Task: estimate the BEEF-vdW result for the point defect V(Ni)× (site 2 of 2) in Ti8PdNi3 (P4/mmm) (48-atom host supercell, chemical potentials taken from the elemental phases) (remark: doubtful: it includes the strain energy of another functional's geometry).
Answer: formation energy 1.63 eV

Task: estimate the DFT-PBEsol result for the point defect V(Rb)× in RbAgI2 (I-4m2) (36-atom host supercell, chemical potentials taken from the elemental phases).
Answer: formation energy 3.29 eV